Computed values

Calculations on CuCdIn4 in I422 with r²SCAN+rVV10 (remark: with most of the surface rearranged) yield a Wulff-averaged surface energy of 0.596 J/m², a flatness of the equilibrium crystal habit of 1, a Wulff shape elongation of 1.1, a degree of sphericity of the equilibrium crystal habit of 0.96 and an E$_f$ of a 5 nm nanoparticle of 0.143 eV/atom.

Calculations on Tb5SnTe4 in I4/m (face: (0 0 1)) with GGA-PBEsol yield a Wulff-averaged surface energy of 0.52 J/m², a flatness of the equilibrium crystal habit of 1, a Wulff shape elongation of 1, a degree of sphericity of the equilibrium crystal habit of 0.81, an E$_f$ of a 5 nm nanoparticle of -1.160 eV/atom and a {001} Wulff area fraction of 33.7 %.